Compound  Symmetry  Functional  Magnetic moment [μ_B/atom]
La₂SnTe₃  P4₂/nmc, No. 137  HSEsol  0.00
Ni7B3  P63mc  r²SCAN  0.00
AuSbTe  P3m1, No. 156  r2SCAN+rVV10  0.00
BaMo₆Se₆S₂  R3̄, No. 148  GGA-PBE  0.00